DFT results

formula	space group	theory	remark	E<sub>mix</sub> (ref. BiSb<sub>3</sub>Se<sub>2</sub>Te<sub>4</sub> and BiSb<sub>3</sub>S<sub>2</sub>Te<sub>4</sub>, both P1) [meV per atom]
Bi1 S1 Sb3 Se1 Te4	Cm, No. 8	PBEsol+D3	doubtful: it includes the strain energy of another functional's geometry	4.022